Formula & Space group & System & Theory & Remark & Result & expt. \\
\hline
Ge$_{4}$Si & Imma, No. 74 & (001) biaxial strain, ε = +1.5% & GFN1-xTB (tight binding) & - & V/N 24.2 Å³/atom & - \\
Pd2Si & P-62m & -3% biaxial strain in the (0001) plane & MACE-MPA-0 (machine-learned potential) & - & strain energy per atom 12.86 meV per atom; average in-plane stress (tensile positive) -5.022 GPa & - \\
MoAg$_{6}$ & Fm-3m, No. 225 & - & PBE & - & mean density of states in a window of roughly ±0.2 eV centred on E$_{F}$ 0.471 states/eV per atom; spin polarisation of the electronic states near the Fermi level -4.05 %; maximum local spin moment 2.996 μ_B & - \\
ScInO$_{3}$ & R3c, No. 161 & pressure: 12 GPa & AM05 & - & hole effective mass (harmonic mean over directions) 1.911 m_e & - \\
ScIn2GaO6 & R3 & -0.75% biaxial strain in the (0001) plane & MACE-MPA-0 (machine-learned potential) & - & strain energy per atom 1.461 meV per atom; average in-plane stress (tensile positive) -2.541 GPa & - \\
CuCo$_{3}$ & R-3m, No. 166 & - & PBE & doubtful & mean density of states in a window of roughly ±0.2 eV centred on E$_{F}$ 1.021 states/eV per atom; average electron speed at the Fermi level 2.999 10⁵ m/s & - \\
InGaAlN$_{3}$ & Imm2, No. 44 & - & PBE & - & hole effective mass (harmonic mean over directions) 0.567 m_e & - \\
MgTiO$_{3}$ & P4mm, No. 99 & - & GW (G0W0 from PBE) & - & calculated minimum vertical band gap 5.041 eV & MgTiO3 (R-3): band gap = 3.7 eV (298 K) \\